First-principles data

Within r2SCAN, from the elastic constants, rock-salt ZrN (Fm-3m) is found to have a polycrystalline P-wave velocity V$_P$ of 8.08 km s⁻¹, a transverse elastic wave velocity v$_t$ of the polycrystalline material of 4.65 km s⁻¹ and a Θ$_D$ (elastic) of 666 K. Experimentally, it has a Debye temperature of 515 K (B1, calorimetric, computed per mole of metal atoms only, low-temperature specific heat).

Within HSE06 hybrid DFT, BaInSiF (P4/nmm) is found to have an E$_{form}$ of -1.62 eV per atom.

rhombohedral NaScS$_2$ (R-3m) was studied in r2SCAN+rVV10, where its magnetic moment per atom equals 0.00 μB per atom.

Within DFT (PBE), cubic K$_2$MnVF$_6$ (Fm-3m) is found to have a magnetic moment per atom of 0.20 μB per atom.

BaRuOsO6 (P-6c2) was studied in r2SCAN meta-GGA, where its atomic volume equals 15.0 Å³ per atom.

trigonal RbB$_2$O$_3$F (P321) was studied in r2SCAN meta-GGA, where its magnetic moment per atom equals 0.00 μB per atom.

B20 CoGe (P2$_1$3) was studied in r2SCAN meta-GGA, where its shear modulus G equals 86 GPa and its tensile modulus equals 221 GPa.

orthorhombic AuP$_2$O$_6$ (Pbam) was studied in r2SCAN meta-GGA, where its atomic volume equals 14.9 Å³ per atom.